First-principles data

r²SCAN+rVV10//rev-vdW-DF2 predicts that CHNH2 adsorbed on Al-terminated D023-ZrAl3(110) (remark: the same calculation in rev-vdW-DF2 missed its lab check) has a ΔE$_{form}$ with CH$_4$, NH$_3$ and H$_2$ gases as the energy reference of 1.36 eV. r²SCAN on HSE06 geometries gives Mg$_{Al}$–C$_{Al}$ in α-aluminum oxide (charge -1, spin 1/2, about C1 symmetry, nucleus: O with 1 C at 1.37 Å, 1 Mg at 2.01 Å and 2 Al at 2.08 to 2.12 Å, 1.37 Å from the atom with the most spin) a C$_Q$(¹⁷O) of -9.48 MHz and a Voronoi spin population of the atom of 0.059 electrons. LAK on r²SCAN geometries predicts that an O atom (bonded to 2 In and 1 Zn; 3.83 Å from the defect) at an O vacancy holding one H (charge +1; as H on metal; the missing O was bonded to 3 In; nearest metals In at 2.1 Å, In at 2.2 Å, In at 2.6 Å, Ga at 2.7 Å and Ga at 3.2 Å) in amorphous In-Ga-Zn oxide (In:Ga:Zn = 2:1:3) (remark: such values missed their lab check; a learned potential made the glass) has a NQCC C_Q for ¹⁷O of 4.22 MHz. optB86b-vdW gives a bilayer of GaSe-type GaInSe2 (Se-In-Ga-Se from the bottom) on SnSe2 in AbC AccA stacking (sites lettered from the bottom, anions in capitals, strained to a common lattice) (remark: not checked against measurements) a calculated band gap of 0.65 eV. r²SCAN predicts that an O atom (bonded to 3 In and 1 Zn; 3.45 Å from the defect) at an O vacancy (charge +2; the missing O was bonded to 2 In and 2 Zn; nearest metals In at 2.2 Å, Zn at 2.3 Å, Zn at 2.5 Å, In at 2.7 Å and Zn at 2.9 Å) in amorphous In-Zn oxide (In:Zn = 1:1) (remark: not checked against measurements; a learned potential made the glass; includes a lasting rearrangement of the glass; without the cell's charged background, about 0.2 eV higher per unit of positive charge; with the core hole its sign may differ) has an initial-state contribution to the O 1s binding energy shift from the average over O atoms in the defect-free film of -0.02 eV and a change in the atom's initial-state O 1s binding energy on introducing the defect of -0.27 eV. optB88-vdW//rev-vdW-DF2 gives the reaction Co(Me-amd)2* + H* → Co(Me-amd)* + HMe-amd* on Si-terminated CoSi2(111) precovered with 8.1 H per nm² (1.49 nm² cell, HMe-amd: N,N'-dimethylacetamidine, Me-amd: N,N'-dimethylacetamidinate) (remark: the same calculation in rev-vdW-DF2 missed its lab check on clean surfaces' barriers; it may split as it lands; the layer has a lower arrangement that the search missed) a reaction barrier referenced to the separately adsorbed reactants of 1.54 eV. r²SCAN predicts that a Zn atom (bonded to 4 O; 2.97 Å from the defect) at an O vacancy (charge 0; the missing O was bonded to 3 In and 1 Ga; nearest metals In at 1.5 Å, Ga at 1.8 Å, In at 2.3 Å, In at 2.4 Å and Zn at 3.0 Å) in amorphous indium gallium zinc oxide with an atomic ratio of In:Ga:Zn = 3:1:2 (remark: such values missed their lab check; a learned potential made the glass; it may ionize in a larger cell) has a ⁶⁷Zn C_Q of 26.7 MHz and an electric-field-gradient (EFG) asymmetry η of 0.56. LAK on r²SCAN geometries gives an In atom (bonded to 6 O; to 5 O without the defect; 3.63 Å from the defect) at an O vacancy (charge +2; the missing O was bonded to 4 In; nearest metals In at 2.2 Å, In at 2.3 Å, In at 2.3 Å, In at 2.5 Å and In at 3.6 Å) in a-InGaO (In:Ga = 2:1) (remark: such values missed their lab check, which had only other elements; a learned potential made the glass) a ¹¹⁵In NQCC (C_Q) of 210 MHz. GGA-PBEsol gives the Ge–vacancy pair moving on the Ta sublattice in α-tantalum (path: the lowest for long-range travel) (remark: this method missed its lab check) a lowest principal value of the migration dipole tensor, P$_{saddle}$ − ⟨P$_{ground}$⟩ with the ground state averaged over its orientations (positive when it dilates the lattice) of -3.8 eV, an intermediate principal value of the saddle-point elastic dipole tensor relative to the orientation-averaged ground state (positive = expansive) of 2.2 eV and a max. principal value of the migration dipole tensor, transition state minus orientational average of the ground state (> 0 for expansion) of 3.3 eV. r²SCAN + T-matrix and Boltzmann transport gives W$_{C}$ in 4H-silicon carbide (4H polytype, hexagonal (h) C site, charge +3, 1 unpaired electron, W relaxed off the site, like an interstitial beside a vacancy, no free-carrier scattering, averaged over directions) (remark: this method missed its lab check on dopants that give free carriers; the defect's scattering is probably a little low; leaves out scattering by the defect's spin or reorientation) a defect concentration at which κ$_{latt}$(300 K) is 10% below its defect-free value of 6.6e+17 cm⁻³ and a defect concentration at which κ$_{latt}$(300 K) is 50% below its defect-free value of 1.2e+19 cm⁻³. rev-vdW-DF2 gives the reaction 2 Ni(PF3)4(g) + 3/2 [AlCl3]2(g) + 9/2 H2(g) → Ni2Al3(s) + 8 PF3(g) + 9 HCl(g) (remark: this method missed its lab check, putting depositions too far uphill) a ΔE$_{elec}$ of reaction of 11.59 eV, a Gibbs reaction energy at 200 °C, all gases at 1 bar each of 4.35 eV, a Gibbs reaction energy at 300 °C, all gases at 1 bar each of 2.95 eV and a Gibbs reaction energy at 400 °C, all gases at 1 bar each of 1.58 eV. r²SCAN+rVV10 predicts that a Si DB backed by three O atoms near the Si$_{0.75}$Ge$_{0.25}$(001)/SiO$_2$ interface, Si$_{0.75}$Ge$_{0.25}$ strained to Si (3.6 Å into the amorphous SiO2 from interface 2, total charge 0, reaction: Si-H + NH3 → Si-NH2 + H2) (remark: one path at one site in one model; not checked against measurements) has a transition-state energy E$_{TS}$ referenced to the isolated neutral passivated dangling bond and NH$_3$(g) of 1.15 eV. optB88-vdW//rev-vdW-DF2 gives the reaction Ru(Me-amd)2(CO)2* → Ru(Me-amd)2(CO)* + CO* on Al/Ru-terminated RuAl(110) (Me-amd: N,N'-dimethylacetamidinate) (remark: the same calculation in rev-vdW-DF2 missed its lab check; the barrier may be too low, as DFT didn't follow the whole path) a transition-state energy relative to the adsorbed reactant of 0.10 eV and a transition-state energy referenced to the vapour-phase reactant of -4.05 eV. r²SCAN on r²SCAN+rVV10 geometries gives an O atom (bonded to H and C; donating an H bond to O) of intact adsorbed acetylacetone (enol) on bare zinc-blende ZnS(110) (coverage 0.82 per nm²) a ground-state Bader charge of O of -1.25 e, a q$_{Bader}$(O) with the core hole (hole charge included) of -0.80 e and an extra electrons in the adsorbate's Bader volumes with the core hole relative to the ground state (overestimate of charge transfer) of 0.16. PBEsol on HSE06 geometries gives Fe$_{Si}$ in zinc-blende Si$_{0.5}$Ge$_{0.5}$ (an ordered alloy, charge 0, spin 2, about C3v symmetry, nucleus: Si with 4 Ge at 2.39 to 2.40 Å, 7.86 Å from the atom with the most spin, mean of 6 alike) (remark: not a gapped ground state in this method) a Voronoi spin population of the atom of 0.010 electrons. LAK on r²SCAN geometries predicts that a Zn atom (bonded to 4 O; 2.80 Å from the defect) at interstitial H (charge +1; as a hydroxyl; nearest metals Zn at 2.3 Å, Ga at 2.4 Å, Zn at 2.8 Å, Ga at 3.0 Å and Ga at 3.1 Å) in a-GaZnO (Ga:Zn = 2:1) (remark: such values missed their lab check; a learned potential made the glass) has a ⁶⁷Zn C_Q of -9.2 MHz. r²SCAN molecular dynamics gives one impact of a neutral 50 eV Ar atom on bare Cu(111) (incident at 75° from the normal, on a line that passes 1.76 Å from Cu at the top and 1.16 Å from Cu at the top, slab at 0 K, depths below the host's highest atom, negative above it) (remark: one trajectory, not a mean) a potential energy gain after 26 fs of 0.08 eV, a potential energy gain after 30.1 fs of 0.16 eV, a potential energy gain after 59.8 fs of 2.07 eV, a potential energy gain after 67.6 fs of 3.90 eV, a potential energy gain after 85.8 fs of 1.61 eV and a potential energy gain after 115.8 fs of 1.02 eV. DD-RSH-CAM predicts that C$_{Zn}$ in zinc-blende ZnSe has a (-1/-2) CTL above the VBM of 2.63 eV and a (-1/-2) CTL below the CBM of 0.45 eV. PBEsol on r²SCAN geometries predicts that an excess B atom in non-crystalline Ta$_{36}$Si$_{14}$N$_{50}$ (relaxed from the largest voids, mean over sites) (remark: not checked against measurements; a learned potential made the glass; the glass settled further at some sites; an estimate, as the glass settled further at some sites) has an E$_{sol}$ (ref. bulk B) of -0.15 eV. PBE0-D3(BJ)/SMD//B3LYP-D4 predicts that Si-O scission by HF(aq) in SiF$_3$-OHf(OH)$_3$ (Hf silicate cluster) (3 further explicit waters, etchant at 1 mol/L, associative path) (remark: this method missed its lab check; includes the metal's uptake of water; the metal may hold too few waters; forms with a further bridge, which can be much lower, were left out) has a Gibbs energy of the third reaction intermediate (adduct) minus the summed Gibbs energies of the individual reactants at 25 °C of -37.3 kJ/mol, a Gibbs free energy of the fourth intermediate (adduct) relative to the separated reactants at 25 °C of -36.5 kJ/mol, a ΔG(TS5, Si-O breaking) at 25 °C relative to separated reactants of -12.3 kJ/mol and a Gibbs free energy of the product complex relative to the separated reactants at 25 °C of -37.2 kJ/mol. B3LYP-D4/C-PCM gives the second saddle point along the reaction path for Si–O bond rupture by H$_3$PO$_4$ in water-solvated Si(OH)$_3$-OSi(OH)$_3$ (cluster model for SiO$_2$) (no further explicit waters, etchant at 1 mol/L, associative path; at this point: Si-O breaks) (remark: the vibrations don't confirm a saddle) a Si(central)–O(leaving) bond length of 2.080 Å. r²SCAN+rVV10 predicts that layered hexagonal GaN co-doped with 16.7 cat% Ca and 16.7 cat% Si, held flat (clamped to the wurtzite phase's (0001) plane at 0% biaxial strain, one quasi-random Ga32Ca8Si8N48 cell) (remark: not checked against measurements) has a cell length a of 3.233 Å and a lattice constant c of 5.138 Å. r²SCAN predicts that Rh diffusion by exchange with a vacancy in WC (tungsten carbide) (P$\bar{6}$m2) (on W's site, paired with a vacancy of W, rich limits set by the pure elements or spontaneous vacancies, ignoring other compounds) (remark: this method missed its lab check; diffusion in real samples may be far faster) has a diffusion activation energy at the equilibrium vacancy concentration under W-rich conditions of 9.82 eV and a diffusion activation energy at the equilibrium vacancy concentration under C-rich conditions of 9.36 eV. r²SCAN with half a core hole gives an O atom (neighbours Ga at 1.77 Å (which has 4 O), Zn at 1.94 Å (4 O), In at 2.15 Å (5 O); 1.8 Å from the defect) at an O vacancy (charge +2; the missing O was bonded to 1 In, 1 Ga and 1 Zn; nearest metals Ga at 2.2 Å, In at 2.3 Å, Zn at 2.3 Å, Zn at 2.7 Å and Zn at 3.2 Å) in amorphous InGaZnO$_4$ cooled from the melt at 3 K/ps (remark: such values missed their lab check; a learned potential made the glass) an O K-edge onset energy relative to that of the same atom in the defect-free cell of -0.33 eV and an O K-edge absorption centroid shift relative to the same atom without the defect of 0.23 eV.